According to r²SCAN, Zr₂Ir₃PtSi₄ in P-4m2 has a mean ε2 over 800–2500 nm (interband only, no Drude term) of 26.
According to r²SCAN, Bi₂Ge₃O₉ in P6₃/m has a hole eff. mass (ab plane) of 1.7 mₑ and a hole effective mass along c of 1.7 mₑ.